DFT results

TiB<sub>2</sub>(0001)/CaMoO<sub>4</sub>(001) Schottky contact, lattice match 2 | r2SCAN+rVV10 with HSE06 band edges (remark: this method failed a lab check: a barrier's change between two metals on one substrate) | n-type Schottky barrier: 0.520 eV | p-type Schottky barrier: 4.30 eV
ZnO(0001)A covered by hexagonal MoS<sub>2</sub>(0001) | r2SCAN+rVV10 | work of separation: 0.626 J/m² | shortest interatomic distance across the interface: 2.60 Å | interface dipole Δ: -0.287 eV
Ti<sub>2</sub>Se(100) covered by Ag(110) | r2SCAN+rVV10 | work of separation: 2.08 J/m² | shortest interatomic distance across the interface: 2.55 Å | work function of Ag minus that of Ti<sub>2</sub>Se: 0.369 eV
Ge(111) covered by MgI<sub>2</sub>(0001), lattice match 2 | r2SCAN+rVV10 | work of separation: 0.253 J/m² | shortest interatomic distance across the interface: 3.64 Å | interface dipole Δ: -0.565 eV
BaSnO<sub>3</sub>(100) covered by Ge<sub>2</sub>As<sub>2</sub>Te<sub>5</sub>(0001) | r2SCAN+rVV10 | work of separation: 0.480 J/m² | shortest interatomic distance across the interface: 3.10 Å | interface dipole Δ: -0.616 eV
Fm-3m Ag(111) on P63/mmc LaSeF(0001), fit 2 | r2SCAN+rVV10 (remark: this method failed a lab check: work of separation) | work of separation: 0.776 J/m²
β-Ga<sub>2</sub>O<sub>3</sub>/β-Al<sub>0.25</sub>Ga<sub>1.75</sub>O<sub>3</sub> heterojunction on a (−201) β-Ga<sub>2</sub>O<sub>3</sub> substrate | a dielectric-dependent hybrid + SOC (remark: this method failed a lab check: barrier for holes) | E<sub>v</sub>(β-Ga<sub>2</sub>O<sub>3</sub>) - E<sub>v</sub>(β-Al<sub>0.25</sub>Ga<sub>1.75</sub>O<sub>3</sub>): 0.0458 eV
PdSe<sub>2</sub> monolayer in contact with AuIn<sub>2</sub>(111) | r2SCAN+rVV10 with HSE06 band edges (remark: the sheet didn't stay whole; this method failed a lab check: a barrier's change between two contacts, against spectra) | n-type Schottky barrier: 0.721 eV | p-type Schottky barrier: 1.52 eV
P63/mmc Ti(10-11) on Fm-3m KH(100) | r2SCAN+rVV10 | shortest interatomic distance across the interface: 1.90 Å | interface dipole Δ: 3.30 eV
P63/mmc Ti2AlN(0001) on Ia-3 Y2O3(110) | r2SCAN+rVV10 | shortest interatomic distance across the interface: 1.96 Å | interface dipole Δ: 3.32 eV
MoSe<sub>2</sub> monolayer in contact with W(110) | r2SCAN+rVV10 | unrelaxed work of separation W<sub>sep</sub>: 1.45 J/m² | monolayer–substrate separation: 2.48 Å | work function Φ of the contact: 5.10 eV | vacuum level change (sheet-covered minus bare surface): -0.565 eV
HfSe<sub>3</sub>(001)/monoclinic HfZrO<sub>4</sub>(001) [ferroelectric hafnia (100)] interface | r2SCAN+rVV10 with HSE06 band edges | E<sub>v</sub>(HfSe<sub>3</sub>) - E<sub>v</sub>(HfZrO<sub>4</sub>): 2.72 eV | E<sub>c</sub>(HfSe<sub>3</sub>) - E<sub>c</sub>(HfZrO<sub>4</sub>): -2.18 eV